Computed values

formula  case  functional  result
gaseous GeCl2(OH)2  -  PBE0-D3(BJ)  electric dipole moment 0.70 D; highest occupied molecular orbital (HOMO) energy -9.41 eV; calculated ε_LUMO − ε_HOMO 7.90 eV; zero-point vibrational energy (ZPVE) 80.0 kJ mol⁻¹; absolute entropy at 298 K (standard state) 370 J/(mol K); calculated harmonic wavenumber of the strongest IR absorption band 3897 cm^-1
gaseous MoO2(OSiH2OSiH2Br)Br  -  ωB97X-D3(BJ)  dipole moment μ 2.87 D
gaseous AuS  name: gold monosulfide  ωB97M-V without VV10//ωB97X-D3(BJ)  μ 3.15 D
iridium–platinum neutral-atom pair in isolation  positive sign corresponds to δ+ on Pt, lowest electronic state obtained  scalar-relativistic r2SCAN  dipole moment μ at an interatomic distance of 0.45 Å 0.07 D; dipole moment μ at an interatomic distance of 0.5 Å -0.54 D; dipole moment μ at an interatomic distance of 0.6 Å -1.72 D; dipole moment μ at an interatomic distance of 0.7 Å -0.06 D; dipole moment μ at an interatomic distance of 0.8 Å -1.13 D; dipole moment μ at an interatomic distance of 0.9 Å -0.78 D
gaseous BrCN  name: cyanogen bromide  ωB97M-V without VV10//ωB97X-D3(BJ)  μ 3.33 D; mean static electronic polarizability volume α′ 5.49 Å³
gaseous [LiH]2  name: lithium hydride dimer  ωB97M-V without VV10//ωB97X-D3(BJ)  μ 0.02 D
gaseous PdCl2(PMe3)  name: dichloro(trimethylphosphine)palladium  ωB97M-V without VV10//ωB97X-D3(BJ)  μ 6.22 D
gaseous Ru(C2H5)Cl(CO)2  -  ωB97X-D3(BJ)  dipole moment μ 3.84 D